Simulation summary

When hafnium-site lead in monoclinic HfO₂ (lowest-energy configuration for each charge state) is calculated with HSEsol (remark: not checked against measurements), the V_rel (q = 0) is 3.9 Å³, the rate of change of formation energy with (001) in-plane biaxial tensile strain at charge 0 is -61 meV/% and the ∂E_form/∂ε for [100] uniaxial loading with free lateral relaxation, tensile strain positive, charge 0 is -18 meV/%.
When a complex of oxygen-site carbon and oxygen-site fluorine in beta-Ga₂O₃ (lowest-energy configuration for each charge state) is calculated with DFT-r2SCAN (remark: not checked against measurements), the relaxation volume for q = -1, EF at the VBM is 12.1 Å³, the relaxation volume in charge state -1 with the Fermi level at the conduction band minimum is 4.9 Å³, the strain derivative of the defect formation energy, dE_f/dε, for biaxial tension in the (001) plane, q = -1, EF at the VBM is -222 meV/% and the ∂E_form/∂ε for [100] uniaxial loading with free lateral relaxation, tensile strain positive, charge -1, Fermi energy at the VBM is -70 meV/%.
We ran DFT-r2SCAN on silicon-site sulfur in 4H-SiC [P6₃mc] (lowest-energy configuration for each charge state) (remark: the same atoms are lower as another defect; not checked against measurements) and found that its relaxation volume for q = +1, EF at the VBM is 2.0 Å³, its relaxation volume in charge state +1 with the Fermi level at the conduction band minimum is 2.3 Å³, its strain derivative of the defect formation energy, dE_f/dε, for biaxial tension in the (001) plane, q = +1, EF at the VBM is -134 meV/%, its minimum ∂E_form/∂ε over orientations, uniaxial tension along [100] with lateral relaxation, charge state +1, Fermi level at Ev is -87 meV/% and its formation energy change per unit tensile strain under [100] uniaxial stress, highest value over orientations, q = +1, EF at the valence band maximum is 13 meV/%.
We ran DD-r²SCAN on a complex of nitrogen-site oxygen and a nitrogen interstitial in alpha-GaN (lowest-energy configuration for each charge state) (remark: not checked against measurements) and found that its V_rel (q = 0) is 10.2 Å³, its rate of change of formation energy with (001) in-plane biaxial tensile strain at charge 0 is -106 meV/%, its strain derivative of the defect formation energy for uniaxial stress along [100] (tensile strain positive), charge state 0, minimum over defect orientations is -54 meV/% and its strain derivative of the defect formation energy for uniaxial stress along [100] (tensile strain positive), charge state 0, maximum over defect orientations is 2 meV/%.
When an interstitial titanium atom in HfZrO₄ [Pc] (ordered alloy, at the energy minimum of the migration path) is calculated with DFT-PBEsol (remark: depends on the cell's size; a rival form or path lies close; not checked against measurements), the relaxation volume for q = +2, EF at the VBM is 15.6 Å³ and the relaxation volume in charge state +2 with the Fermi level at the conduction band minimum is 20.1 Å³.
We ran DFT-r2SCAN on a complex of silicon-site boron and nitrogen-site carbon in beta-Si₃N₄ (lowest-energy configuration for each charge state) (remark: not checked against measurements) and found that its relaxation volume for q = -1, EF at the VBM is -2.9 Å³ and its relaxation volume in charge state -1 with the Fermi level at the conduction band minimum is -5.2 Å³.
When nitrogen-site selenium in wurtzite AlN (lowest-energy configuration for each charge state) is calculated with DD-r²SCAN (remark: not checked against measurements), the relaxation volume for q = +1, EF at the VBM is 15.5 Å³, the relaxation volume in charge state +1 with the Fermi level at the conduction band minimum is 22.5 Å³, the strain derivative of the defect formation energy, dE_f/dε, for biaxial tension in the (001) plane, q = +1, EF at the VBM is -228 meV/% and the ∂E_form/∂ε for [100] uniaxial loading with free lateral relaxation, tensile strain positive, charge +1, Fermi energy at the VBM is -81 meV/%.
When a complex of aluminum-site scandium and an aluminum monovacancy in alpha-Al₂O₃ (in the energetically most favorable arrangement on its migration route) is calculated with DFT-HSE06 (remark: a rival form or path lies close; not checked against measurements), the relaxation volume for q = -3, EF at the VBM is 14.0 Å³ and the relaxation volume in charge state -3 with the Fermi level at the conduction band minimum is -10.7 Å³.